An In atom (bonded to 5 O; 3.31 Å from the defect) at an O vacancy (charge 0; the missing O was bonded to 3 Ga; nearest metals Ga at 1.6 Å, Ga at 2.0 Å, Ga at 2.1 Å, In at 3.3 Å and Ga at 3.4 Å) in amorphous In-Ga oxide (In:Ga = 1:2) was studied in r²SCAN (remark: such values missed their lab check, which had only other elements; a learned potential made the glass; includes a lasting rearrangement of the glass), where its ¹¹⁵In nuclear quadrupole coupling constant (C_Q) equals 333 MHz and its EFG tensor asymmetry equals 0.62.
Within HSE06 on r2SCAN geometries, an In atom (bonded to 5 O and 1 H; to 5 O without the defect; 2.08 Å from the defect) at an O vacancy holding one H (charge +1; as H on metal; the missing O was bonded to 2 In and 1 Ga; nearest metals Ga at 1.9 Å, In at 2.1 Å, In at 2.7 Å, In at 3.3 Å and In at 3.5 Å) in a-InGaO (In:Ga = 2:1) (remark: such values missed their lab check, which had only other elements; a learned potential made the glass; the sign means little, as η is near 1) is found to have a ¹¹⁵In nuclear quadrupole coupling constant (C_Q) of 313 MHz.
An In atom (bonded to 5 O; 2.54 Å from the defect) at interstitial H (charge +1; as a hydroxyl; nearest metals In at 2.5 Å, In at 2.7 Å, In at 2.9 Å, In at 3.2 Å and In at 3.3 Å) in amorphous In-Ga oxide (In:Ga = 3:1) was studied in HSE06 on r2SCAN geometries (remark: such values missed their lab check, which had only other elements; a learned potential made the glass; the sign means little, as η is near 1), where its ¹¹⁵In nuclear quadrupole coupling constant (C_Q) equals 279 MHz.
Within LAK on r2SCAN geometries, an In atom (bonded to 5 O; 3.42 Å from the defect) at interstitial H (charge -1; as a hydroxyl; nearest metals Zn at 2.5 Å, Zn at 2.6 Å, Zn at 2.6 Å, In at 2.7 Å and In at 2.8 Å) in amorphous In-Zn oxide (In:Zn = 2:1) (remark: such values missed their lab check, which had only other elements; a learned potential made the glass; it may ionize in a larger cell; metals trap two of the electrons, and in HSE06 such forms are almost never as stable as charge +1) is found to have a ¹¹⁵In nuclear quadrupole coupling constant (C_Q) of -212 MHz.
Within HSE06 on r2SCAN geometries, an In atom (neighbours O at 2.02, 2.19, 2.28, 2.30 and 2.64 Å; H at 1.83 Å; nearest metal In at 3.17 Å; 1.83 Å from the defect) at interstitial H (charge -1; as H on metal; nearest metals In at 1.8 Å, In at 2.3 Å, In at 2.4 Å, In at 3.6 Å and In at 3.7 Å) in a-InZnO (In:Zn = 5:1) (remark: such values missed their lab check, which had only other elements; a learned potential made the glass; usually not the lowest form at this charge; includes a lasting rearrangement of the glass) is found to have a ¹¹⁵In nuclear quadrupole coupling constant (C_Q) of 340 MHz and an EFG tensor asymmetry of 0.82.
An In atom (bonded to 4 O; to 6 O without the defect; 2.66 Å from the defect) at an O vacancy with two H 4.3 Å away (charge 0; as two H on metals; the missing O was bonded to 4 In; the metals nearest to the vacant site are In at 2.2 Å, In at 2.7 Å, In at 2.7 Å, In at 2.9 Å and Zn at 3.0 Å) in a-InZnO (In:Zn = 1:2) was studied in r²SCAN (remark: such values missed their lab check, which had only other elements; a learned potential made the glass; includes a lasting rearrangement of the glass), where its ¹¹⁵In nuclear quadrupole coupling constant (C_Q) equals 224 MHz and its EFG tensor asymmetry equals 0.70.
Within HSE06 on r2SCAN geometries, an In atom (bonded to 5 O; 2.65 Å from the defect) at an O vacancy (charge 0; the missing O was bonded to 4 In; nearest metals In at 2.0 Å, In at 2.1 Å, In at 2.5 Å, In at 2.7 Å and Ga at 3.4 Å) in amorphous phase of In-Ga-Zn-O with 4:1:1 cation stoichiometry (remark: such values missed their lab check, which had only other elements; a learned potential made the glass) is found to have a ¹¹⁵In nuclear quadrupole coupling constant (C_Q) of -216 MHz.
Within LAK on r2SCAN geometries, an In atom (bonded to 4 O and 1 H; to 5 O without the defect; 2.34 Å from the defect) at an O vacancy holding two H (charge +2; as one H on metal and a hydroxyl; the missing O was bonded to 2 In and 2 Zn; nearest metals Zn at 1.8 Å, In at 2.4 Å, In at 2.4 Å, Zn at 2.8 Å and Zn at 3.6 Å) in a-InZnO (In:Zn = 1:5) (remark: such values missed their lab check, which had only other elements; a learned potential made the glass) is found to have a ¹¹⁵In nuclear quadrupole coupling constant (C_Q) of -236 MHz.
An In atom (bonded to 6 O at 2.14 to 2.33 Å) in amorphous phase of In-Ga-Zn-O with 10:1:1 cation stoichiometry (quenched, defect-free, sample ID 5) was studied in r2SCAN with semicore states (remark: such values missed their lab check, which had only other elements; a learned potential made the glass), where its ¹¹⁵In nuclear quadrupole coupling constant (C_Q) equals -149 MHz.
Within HSE06 on r2SCAN geometries, an In atom (bonded to 6 O; 3.81 Å from the defect) at an O vacancy (charge +2; the missing O was bonded to 4 In; nearest metals In at 2.2 Å, In at 2.4 Å, In at 2.5 Å, In at 2.5 Å and In at 3.0 Å) in amorphous In-Ga-Zn oxide (In:Ga:Zn = 3:2:1) (remark: such values missed their lab check, which had only other elements; a learned potential made the glass; the sign means little, as η is near 1) is found to have a ¹¹⁵In nuclear quadrupole coupling constant (C_Q) of 133 MHz.
An In atom (bonded to 6 O; 2.40 Å from the defect) at interstitial H (charge -1; as a hydroxyl; nearest metals Ga at 2.1 Å, Ga at 2.3 Å, In at 2.4 Å, Zn at 2.7 Å and Zn at 3.2 Å) in amorphous phase of In-Ga-Zn-O with 2:3:1 cation stoichiometry was studied in LAK on r2SCAN geometries (remark: such values missed their lab check, which had only other elements; a learned potential made the glass; the structure isn't a minimum in HSE06; metals trap two of the electrons, and in HSE06 such forms are almost never as stable as charge +1), where its ¹¹⁵In nuclear quadrupole coupling constant (C_Q) equals 236 MHz.
Within LAK on r2SCAN geometries, an In atom (bonded to 5 O; 3.56 Å from the defect) at an O vacancy with one H 2.0 Å away (charge -1; as H on metal; the missing O was bonded to 1 In, 1 Ga and 1 Zn; the metals nearest to the vacant site are Zn at 1.6 Å, Ga at 1.7 Å, In at 2.3 Å, Zn at 3.4 Å and In at 3.4 Å) in amorphous phase of In-Ga-Zn-O with 5:1:6 cation stoichiometry (remark: such values missed their lab check, which had only other elements; a learned potential made the glass; it may ionize in a larger cell; metals trap two of the electrons, and in HSE06 such forms are almost never as stable as charge +1) is found to have a ¹¹⁵In nuclear quadrupole coupling constant (C_Q) of 147 MHz.